{"formula": "AlBa2Ni2", "sg": "C2/c, no. 15", "xc": "r2SCAN", "elastic constant (C15) [GPa]": 2.7}
{"formula": "NbPtTi2", "sg": "Ama2, no. 40", "xc": "r2SCAN", "elastic constant (C11) [GPa]": 338}